{"compound": "SrGa6", "space_group": "P4/nbm, #125", "system": "(101) facet, d_slab = 4.8 Å", "method": "HSE06", "average DOS within approximately ±0.2 eV of the Fermi level [states/eV per atom]": 0.315}